Sn (100)–Sc2O3 (110) interface | r2SCAN+rVV10 with HSE06 band edges | Ec − EF at the interface: 2.00 eV
Ca3PN (110) covered by PtGe (101) | r2SCAN+rVV10 with HSE06 band edges (remark: this method failed a lab check: a barrier's change between two metals on one substrate) | Ec − EF at the interface: 1.43 eV | EF − Ev at the interface: 0.18 eV
Be on c-BN(110) | r2SCAN with HSE06 band edges (remark: this method failed its lab check) | Ec − EF at the interface: 2.94 eV | EF − Ev at the interface: 2.84 eV
OsSi (100) covered by Mo5Si3 (100) | r2SCAN+rVV10 with HSE06 band edges (remark: this method failed a lab check: a barrier's change between two metals on one substrate) | Ec − EF at the interface: 0.71 eV | EF − Ev at the interface: 0.09 eV
film of YC2 on Si (110) | r2SCAN with HSE06 band edges (remark: this method failed its lab check) | Ec − EF at the interface: 0.39 eV | EF − Ev at the interface: 0.73 eV
CuZn(110) on YF3(001) (β-YF3 structure) | r2SCAN+rVV10 with HSE06 band edges | Ec − EF at the interface: 4.30 eV
IrP3 (100) covered by WC (10-10) | r2SCAN+rVV10 with HSE06 band edges (remark: this method failed a lab check: a barrier's change between two metals on one substrate) | Ec − EF at the interface: 0.93 eV | EF − Ev at the interface: -0.24 eV
CaSi2 on GaN(000-1) | r2SCAN with HSE06 band edges (remark: this method failed its lab check) | Ec − EF at the interface: 0.73 eV | EF − Ev at the interface: 2.43 eV
film of VCoSi on AlAs (110) | r2SCAN with HSE06 band edges (remark: this method failed its lab check) | Ec − EF at the interface: 0.79 eV | EF − Ev at the interface: 1.21 eV
P63/mmc Ti2GaC(0001) on P3221 SiO2(10-10) | r2SCAN+rVV10 with HSE06 band edges (remark: this method failed a lab check: a barrier's change between two metals on one substrate) | Ec − EF at the interface: 2.42 eV | EF − Ev at the interface: 5.44 eV
film of Y on CdZnTe2 (001) | r2SCAN with HSE06 band edges (remark: this method failed a lab check: a barrier's change between two contacts on one III–V crystal; this method failed a lab check: a barrier's change between two nitrides or other such compounds on Si or Ge) | Ec − EF at the interface: -0.01 eV | EF − Ev at the interface: 1.49 eV
Fm-3m Rh(110) on Cmc21 ZrGeTe4(010) | r2SCAN+rVV10 with HSE06 band edges (remark: this method failed a lab check: a barrier's change between two metals on one substrate) | Ec − EF at the interface: 0.23 eV | EF − Ev at the interface: 0.41 eV